HSE06 (partly with r2SCAN force constants) + T-matrix gives substitutional iridium on the silicon site (Ir(Si)) in zinc-blende SiC (in the q = +1 charge state) (remark: not checked against measurements; the defect's scattering is probably a little low; a weak resonance can come from the cell's size; from a small supercell, whose images affect the defect strongly) a frequency of resonant phonon scattering of 3.5 THz. r2SCAN + T-matrix predicts that interstitial Mo in C (Fd-3m) (neutral) (remark: not checked against measurements) has a frequency of resonant phonon scattering of 7.1 THz.